Q: What does HSE06 give for 2H-MoS2 in P63/mmc?
A: The calculated smallest direct band-gap energy E_g,dir is 2.08 eV and the bandgap calculated with spin–orbit coupling (SOC) is 1.45 eV.

Task: estimate the r2SCAN+rVV10 result for rhombohedral CsRbAu in R3m.
Answer: calculated energy gap 0.00 eV

Task: estimate the r2SCAN result for monoclinic Rb3BO4 (110) in P21/c.
Answer: VBM depth below vacuum 2.45 eV

Task: estimate the r2SCAN result for rhombohedral Hf2TiAu2C2 in R-3m.
Answer: net magnetic moment μ 0.00 μB/atom